Calculations on LaAgSb₂ (lanthanum silver antimonide) (P4/nmm) with HSE06 yield an average DOS within approximately ±0.2 eV of the Fermi level of 0.155 states/eV per atom.